When K$_{2}$Mg$_{2}$SbBi (space group #99) is calculated with GGA-PBEsol, the θ$_{D}$^el is 199.2 K.
When Ti$_{2}$Ni$_{6}$B (space group #225) is calculated with GGA-PBEsol, the power reflection coefficient at 589 nm is 61.35 %, the refractive index n (λ = 589 nm) is 5.147, the imaginary refractive index (589 nm) is 3.935, the refractive index n (λ = 193 nm) is 1.230 and the imaginary refractive index (193 nm) is 2.065.
We ran PBEsol+U on NaMnAsO$_{4}$ (space group #82) (collinear up-up-down state) and found that its net magnetic moment μ is 0.24 μ_B/atom.
We ran LAK on TaW$_{6}$ (space group #12) (remark: doubtful: it includes the strain energy of another functional's geometry) and found that its formation energy per atom is -0.03 eV atom⁻¹.
When Ti$_{3}$Cu$_{4}$ (space group #139) ((001)-plane biaxial strain: +1.2%) is calculated with r²SCAN, the net magnetic moment μ is 0.06 μ_B/atom.
When TiMo$_{2}$TaS$_{8}$ (space group #187) (+1.6% [1$\bar{1}$00] uniaxial strain) is calculated with rev-vdW-DF2, the cell volume per atom is 18.6 A^3/atom.
When TaOBr$_{3}$ (space group #39) is calculated with rev-vdW-DF2, the cell volume per atom is 32.1 A^3/atom.
When ordered In$_{0.875}$Ga$_{0.125}$Se$_{0.5}$S$_{0.5}$ (space group #156) (under 2 GPa pressure) is calculated with rev-vdW-DF2, the m$_{e}$* is 0.10 m_e.